DFT results

formula	space group	functional	average high-frequency dielectric constant	n_avg (long-wavelength limit, mean over directions)	Δn (ne − no)
tetragonal rubidium sodium tantalum selenide (RbNa2TaSe4)	I-42m, tetragonal	r2SCAN+D3(BJ)-ATM	4.041	2.010	0.010